NbO8TiZr2 (Pmmm, orthorhombic) by DFT (PBEsol) (remark: doubtful) → formation energy -3.12 eV/atom
AuInNiSn (P3m1, trigonal) by PET-OMat-S (machine-learned potential) → formation energy -0.21 eV/atom